rev-vdW-DF2 run on SnPb2CGe2 (P3m1) finished: E_form = 0.7 eV per atom
CHGNet 0.3.0 (machine-learned potential) run on L12 Pt₃In finished: lowest optical phonon frequency at Γ (imaginary shown as negative) = 70.63 1/cm